Calculated properties

Within rev-vdW-DF2, IrH(PF₃)₃* dissociation into IrH(PF₃)₂* and PF₃* on the Al/Ir-terminated IrAl(110) surface (remark: the barrier may be too low, as DFT didn't follow the whole path) is found to have an Ir-P bond length in the transition state (breaking bond) of 2.91 Å, an abs(ν_imag) at the TS, rigid slab of 41 1/cm, a net Bader charge of the adsorbate at the transition state of -0.59 e and a ZPE(TS) − ZPE(reactant state) of -0.01 eV.
the reaction Ir(PF3)4* → Ir(PF3)3* + PF3* on Si-terminated IrSi(011) (axes b < a < c) was studied in rev-vdW-DF2, where its Ir-P bond length in the transition state (breaking bond) equals 3.02 Å, its abs(ν_imag) at the TS, rigid slab equals 43 1/cm, its net Bader charge of the adsorbate at the transition state equals -0.41 e and its ZPE(TS) − ZPE(reactant state) equals 0.00 eV.